At the a collision-limit estimate on PBE0-D3(BJ) level, the gas-phase reaction [In(NH2)]2 → 2 In(NH2) (remark: not checked against measurements) shows an upper-limit estimate of log10(k$_∞$ / s⁻¹) at T = 200 °C of 4.9, an upper-limit estimate of log10(k$_∞$ / s⁻¹) at T = 300 °C of 7.2 and an upper-limit estimate of log10(k$_∞$ / s⁻¹) at T = 400 °C of 8.7.
According to a collision-limit estimate on r²SCAN-D4//PBE0-D3(BJ), the gas-phase reaction P(vinyl)3 → P(vinyl)2 + vinyl (remark: not checked against measurements) has an upper-limit estimate of log10(k$_∞$ / s⁻¹) at T = 200 °C of -10.8, an upper-limit estimate of log10(k$_∞$ / s⁻¹) at T = 300 °C of -5.6 and an upper-limit estimate of log10(k$_∞$ / s⁻¹) at T = 400 °C of -1.9.
At the a collision-limit estimate on PBE0-D3(BJ) level, the gas-phase reaction SbHCl2 → SbCl2 + H (remark: not checked against measurements) shows an upper-limit estimate of log10(k$_∞$ / s⁻¹) at T = 200 °C of -11.0, an upper-limit estimate of log10(k$_∞$ / s⁻¹) at T = 300 °C of -6.2 and an upper-limit estimate of log10(k$_∞$ / s⁻¹) at T = 400 °C of -2.8.
According to a collision-limit estimate on ωB97M-V//PBE0-D3(BJ), the gas-phase reaction [MoI4]2 → 2 MoI4 (remark: not checked against measurements; a ground state's spin is unsure) has an upper-limit estimate of log10(k$_∞$ / s⁻¹) at T = 200 °C of 12.8.
According to a collision-limit estimate on ωB97M(2)//PBE0-D3(BJ), the gas-phase reaction [AlH2Me]2 → 2 AlH2Me (remark: not checked against measurements) has an upper-limit estimate of log10(k$_∞$ / s⁻¹) at T = 200 °C of 2.3, an upper-limit estimate of log10(k$_∞$ / s⁻¹) at T = 300 °C of 5.0 and an upper-limit estimate of log10(k$_∞$ / s⁻¹) at T = 400 °C of 6.8.
At the a collision-limit estimate on PBE0-D3(BJ) level, the gas-phase reaction LaCp3(NH2Me) → LaCp3 + MeNH2 (remark: not checked against measurements) shows an upper-limit estimate of log10(k$_∞$ / s⁻¹) at T = 200 °C of 8.8, an upper-limit estimate of log10(k$_∞$ / s⁻¹) at T = 300 °C of 10.4 and an upper-limit estimate of log10(k$_∞$ / s⁻¹) at T = 400 °C of 11.4.
According to a collision-limit estimate on r²SCAN-D4//PBE0-D3(BJ), the gas-phase reaction SnCl3(NEt2) → SnCl3 + NEt2 (remark: not checked against measurements) has an upper-limit estimate of log10(k$_∞$ / s⁻¹) at T = 200 °C of -4.1, an upper-limit estimate of log10(k$_∞$ / s⁻¹) at T = 300 °C of 0.1 and an upper-limit estimate of log10(k$_∞$ / s⁻¹) at T = 400 °C of 3.0.
According to a collision-limit estimate on PBE0-D3(BJ), the gas-phase reaction Pt(CO)3(PMe3) → Pt(CO)2(PMe3) + CO (remark: not checked against measurements) has an upper-limit estimate of log10(k$_∞$ / s⁻¹) at T = 200 °C of 9.9, an upper-limit estimate of log10(k$_∞$ / s⁻¹) at T = 300 °C of 11.5 and an upper-limit estimate of log10(k$_∞$ / s⁻¹) at T = 400 °C of 12.5.
According to a collision-limit estimate on PBE0-D3(BJ), the gas-phase reaction CuCp(py) → CuCp + pyridine (py: pyridine) (remark: not checked against measurements) has an upper-limit estimate of log10(k$_∞$ / s⁻¹) at T = 200 °C of -0.9, an upper-limit estimate of log10(k$_∞$ / s⁻¹) at T = 300 °C of 2.2 and an upper-limit estimate of log10(k$_∞$ / s⁻¹) at T = 400 °C of 4.4.
According to a collision-limit estimate on CCSD(T)//PBE0-D3(BJ), the gas-phase reaction SeMe(NEtMe) → SeMe + NEtMe (remark: not checked against measurements) has an upper-limit estimate of log10(k$_∞$ / s⁻¹) at T = 200 °C of -3.5, an upper-limit estimate of log10(k$_∞$ / s⁻¹) at T = 300 °C of 0.4 and an upper-limit estimate of log10(k$_∞$ / s⁻¹) at T = 400 °C of 3.1.
At the a collision-limit estimate on PBE0-D3(BJ) level, the gas-phase reaction TaF3 → TaF2 + F (remark: not checked against measurements; a ground state's spin is unsure) shows an upper-limit estimate of log10(k$_∞$ / s⁻¹) at T = 200 °C of -49.0, an upper-limit estimate of log10(k$_∞$ / s⁻¹) at T = 300 °C of -37.5 and an upper-limit estimate of log10(k$_∞$ / s⁻¹) at T = 400 °C of -29.4.
At the a collision-limit estimate on ωB97M-V//PBE0-D3(BJ) level, the gas-phase reaction Sn(iPrCp)2 → Sn(iPrCp) + iPrCp (remark: not checked against measurements) shows an upper-limit estimate of log10(k$_∞$ / s⁻¹) at T = 200 °C of -7.9, an upper-limit estimate of log10(k$_∞$ / s⁻¹) at T = 300 °C of -2.8 and an upper-limit estimate of log10(k$_∞$ / s⁻¹) at T = 400 °C of 0.8.
At the a collision-limit estimate on CCSD(T)//PBE0-D3(BJ) level, the gas-phase reaction GeH2(thf) → GeH2 + THF (thf: tetrahydrofuran) (remark: not checked against measurements) shows an upper-limit estimate of log10(k$_∞$ / s⁻¹) at T = 200 °C of 8.6, an upper-limit estimate of log10(k$_∞$ / s⁻¹) at T = 300 °C of 10.0 and an upper-limit estimate of log10(k$_∞$ / s⁻¹) at T = 400 °C of 11.0.
At the a collision-limit estimate on ωB97M-V//PBE0-D3(BJ) level, the gas-phase reaction AsMeCl2 → AsCl2 + Me (remark: not checked against measurements) shows an upper-limit estimate of log10(k$_∞$ / s⁻¹) at T = 200 °C of -10.8, an upper-limit estimate of log10(k$_∞$ / s⁻¹) at T = 300 °C of -5.8 and an upper-limit estimate of log10(k$_∞$ / s⁻¹) at T = 400 °C of -2.2.
At the a collision-limit estimate on ωB97M(2)//PBE0-D3(BJ) level, the gas-phase reaction PbF3 → PbF2 + F (remark: not checked against measurements) shows an upper-limit estimate of log10(k$_∞$ / s⁻¹) at T = 200 °C of 1.2, an upper-limit estimate of log10(k$_∞$ / s⁻¹) at T = 300 °C of 3.8 and an upper-limit estimate of log10(k$_∞$ / s⁻¹) at T = 400 °C of 5.7.
According to a collision-limit estimate on ωB97M(2)//PBE0-D3(BJ), the gas-phase reaction Hf(OMe)3(OtBu) → Hf(OMe)3 + OtBu (remark: not checked against measurements) has an upper-limit estimate of log10(k$_∞$ / s⁻¹) at T = 200 °C of -33.8, an upper-limit estimate of log10(k$_∞$ / s⁻¹) at T = 300 °C of -24.1 and an upper-limit estimate of log10(k$_∞$ / s⁻¹) at T = 400 °C of -17.3.
According to a collision-limit estimate on ωB97M(2)//PBE0-D3(BJ), the gas-phase reaction ZrCl3(OEt) → ZrCl2(OEt) + Cl (remark: not checked against measurements) has an upper-limit estimate of log10(k$_∞$ / s⁻¹) at T = 200 °C of -35.8, an upper-limit estimate of log10(k$_∞$ / s⁻¹) at T = 300 °C of -26.4 and an upper-limit estimate of log10(k$_∞$ / s⁻¹) at T = 400 °C of -19.9.
According to a collision-limit estimate on r²SCAN-D4//PBE0-D3(BJ), the gas-phase reaction PbBr → Pb + Br (remark: not checked against measurements; spin-orbit coupling is treated only roughly) has an upper-limit estimate of log10(k$_∞$ / s⁻¹) at T = 200 °C of -16.1, an upper-limit estimate of log10(k$_∞$ / s⁻¹) at T = 300 °C of -10.9 and an upper-limit estimate of log10(k$_∞$ / s⁻¹) at T = 400 °C of -7.3.
According to a collision-limit estimate on ωB97M-V//PBE0-D3(BJ), the gas-phase reaction AuCl(PF3) → AuCl + PF3 (remark: not checked against measurements) has an upper-limit estimate of log10(k$_∞$ / s⁻¹) at T = 200 °C of -4.8, an upper-limit estimate of log10(k$_∞$ / s⁻¹) at T = 300 °C of -0.8 and an upper-limit estimate of log10(k$_∞$ / s⁻¹) at T = 400 °C of 2.0.
According to a collision-limit estimate on ωB97M(2)//PBE0-D3(BJ), the gas-phase reaction [AlMe2I]2 → 2 AlMe2I (remark: not checked against measurements) has an upper-limit estimate of log10(k$_∞$ / s⁻¹) at T = 200 °C of 7.3, an upper-limit estimate of log10(k$_∞$ / s⁻¹) at T = 300 °C of 9.4 and an upper-limit estimate of log10(k$_∞$ / s⁻¹) at T = 400 °C of 10.8.
According to a collision-limit estimate on PBE0-D3(BJ), the gas-phase reaction [Ge(OH)2]2 → 2 Ge(OH)2 (remark: not checked against measurements) has an upper-limit estimate of log10(k$_∞$ / s⁻¹) at T = 200 °C of 8.5, an upper-limit estimate of log10(k$_∞$ / s⁻¹) at T = 300 °C of 10.2 and an upper-limit estimate of log10(k$_∞$ / s⁻¹) at T = 400 °C of 11.4.
At the a collision-limit estimate on ωB97M(2)//PBE0-D3(BJ) level, the gas-phase reaction V(iBu)4 → V(iBu)3 + iBu (remark: not checked against measurements) shows an upper-limit estimate of log10(k$_∞$ / s⁻¹) at T = 200 °C of -1.4, an upper-limit estimate of log10(k$_∞$ / s⁻¹) at T = 300 °C of 2.4 and an upper-limit estimate of log10(k$_∞$ / s⁻¹) at T = 400 °C of 5.1.
At the a collision-limit estimate on CCSD(T)//PBE0-D3(BJ) level, the gas-phase reaction Ru(CO)4(py) → Ru(CO)3(py) + CO (py: pyridine) (remark: not checked against measurements) shows an upper-limit estimate of log10(k$_∞$ / s⁻¹) at T = 200 °C of 6.5, an upper-limit estimate of log10(k$_∞$ / s⁻¹) at T = 300 °C of 8.5 and an upper-limit estimate of log10(k$_∞$ / s⁻¹) at T = 400 °C of 9.8.
At the a collision-limit estimate on ωB97M-V//PBE0-D3(BJ) level, the gas-phase reaction Mo(C6H6)(CO)3 → Mo(CO)3 + C6H6 (remark: not checked against measurements) shows an upper-limit estimate of log10(k$_∞$ / s⁻¹) at T = 200 °C of -10.0, an upper-limit estimate of log10(k$_∞$ / s⁻¹) at T = 300 °C of -5.0 and an upper-limit estimate of log10(k$_∞$ / s⁻¹) at T = 400 °C of -1.5.
According to a collision-limit estimate on ωB97M-V//PBE0-D3(BJ), the gas-phase reaction MnI(CO)5 → Mn(CO)5 + I (remark: not checked against measurements) has an upper-limit estimate of log10(k$_∞$ / s⁻¹) at T = 200 °C of -7.3, an upper-limit estimate of log10(k$_∞$ / s⁻¹) at T = 300 °C of -3.1 and an upper-limit estimate of log10(k$_∞$ / s⁻¹) at T = 400 °C of -0.1.
According to a collision-limit estimate on ωB97M(2)//PBE0-D3(BJ), the gas-phase reaction Si(GeH3)F3 → SiF3 + GeH3 (remark: not checked against measurements) has an upper-limit estimate of log10(k$_∞$ / s⁻¹) at T = 200 °C of -18.4, an upper-limit estimate of log10(k$_∞$ / s⁻¹) at T = 300 °C of -12.0 and an upper-limit estimate of log10(k$_∞$ / s⁻¹) at T = 400 °C of -7.6.
According to a collision-limit estimate on ωB97M(2)//PBE0-D3(BJ), the gas-phase reaction W(NtBu)2Br2 → W(NtBu)2Br + Br (remark: not checked against measurements) has an upper-limit estimate of log10(k$_∞$ / s⁻¹) at T = 200 °C of -24.9, an upper-limit estimate of log10(k$_∞$ / s⁻¹) at T = 300 °C of -17.4 and an upper-limit estimate of log10(k$_∞$ / s⁻¹) at T = 400 °C of -12.1.
At the a collision-limit estimate on r²SCAN-D4//PBE0-D3(BJ) level, the gas-phase reaction Hf(NEtMe)(OMe)3 → Hf(NEtMe)(OMe)2 + OMe (remark: not checked against measurements) shows an upper-limit estimate of log10(k$_∞$ / s⁻¹) at T = 200 °C of -31.9, an upper-limit estimate of log10(k$_∞$ / s⁻¹) at T = 300 °C of -23.0 and an upper-limit estimate of log10(k$_∞$ / s⁻¹) at T = 400 °C of -16.8.
At the a collision-limit estimate on r²SCAN-D4//PBE0-D3(BJ) level, the gas-phase reaction Mo(NEt2)6 → Mo(NEt2)5 + NEt2 (remark: not checked against measurements; a species has a lower, rearranged form) shows an upper-limit estimate of log10(k$_∞$ / s⁻¹) at T = 200 °C of 9.2, an upper-limit estimate of log10(k$_∞$ / s⁻¹) at T = 300 °C of 11.5 and an upper-limit estimate of log10(k$_∞$ / s⁻¹) at T = 400 °C of 13.0.
According to a collision-limit estimate on PBE0-D3(BJ), the gas-phase reaction Ag(hfac)(thf) → Ag(hfac) + THF (hfac: hexafluoroacetylacetonato, thf: tetrahydrofuran) (remark: not checked against measurements) has an upper-limit estimate of log10(k$_∞$ / s⁻¹) at T = 200 °C of 10.2, an upper-limit estimate of log10(k$_∞$ / s⁻¹) at T = 300 °C of 11.7 and an upper-limit estimate of log10(k$_∞$ / s⁻¹) at T = 400 °C of 12.8.
According to a collision-limit estimate on PBE0-D3(BJ), the gas-phase reaction Hf(NMe2)3(NEt2) → Hf(NMe2)2(NEt2) + NMe2 (remark: not checked against measurements) has an upper-limit estimate of log10(k$_∞$ / s⁻¹) at T = 200 °C of -21.5, an upper-limit estimate of log10(k$_∞$ / s⁻¹) at T = 300 °C of -14.3 and an upper-limit estimate of log10(k$_∞$ / s⁻¹) at T = 400 °C of -9.2.
According to a collision-limit estimate on r²SCAN-D4//PBE0-D3(BJ), the gas-phase reaction HfCp(NMe2)3 → HfCp(NMe2)2 + NMe2 (remark: not checked against measurements) has an upper-limit estimate of log10(k$_∞$ / s⁻¹) at T = 200 °C of -18.3, an upper-limit estimate of log10(k$_∞$ / s⁻¹) at T = 300 °C of -11.6 and an upper-limit estimate of log10(k$_∞$ / s⁻¹) at T = 400 °C of -6.9.